cubic K$_{2}$GaBO$_{4}$ (space group F$\bar{4}$3m, cubic) by MS2 => electron effective mass 0.43 m_e
orthorhombic ZnSiN2 (space group Pna21), -1% uniaxial strain along [010] by DFT-PBEsol => electron effective mass 0.33 m_e